Task: estimate the PET-MAD-S 1.6+D3(BJ) (machine-learned potential) result for zinc-blende BeSe (F-43m).
Answer: mean κ_lat (T = 300 K) 111.2 W/m·K and average lattice thermal conductivity of the isotopically pure crystal at 300 K 266.2 W/m·K

As measured, unstrained CaZnOS (hexagonal, P63mc) has a = 3.755 Å and a density of 3.66 g/cm³ (calculated from lattice parameters).
Task: estimate the r²SCAN result for CaZnOS (P63mc, hexagonal) (+0.75% [11-20] uniaxial strain).
Answer: a-axis lattice constant 3.751 Å, lattice parameter c 11.31 Å, mass per unit volume 3.683 g/cc, mean NN distance 2.106 Å, shortest O–X distance (X in the first shell) 1.898 Å and longest O–neighbour distance in the first coordination sphere 1.898 Å